DFT results

| Compound | System | Method | Remark | QCC C_Q for In-115 [MHz] |
|---|---|---|---|---|
| amorphous In-Ga-O with In:Ga = 1:2 | In atom (bonded to 6 O; 4.00 Å from the defect) at an O vacancy (charge 0; the missing O was bonded to 3 In and 1 Ga; nearest metals In at 1.7 Å, Ga at 2.1 Å, In at 2.3 Å, In at 2.4 Å and Ga at 3.0 Å) | LAK on r2SCAN geometries | such values missed their lab check, which had only other elements; a learned potential made the glass | -336 |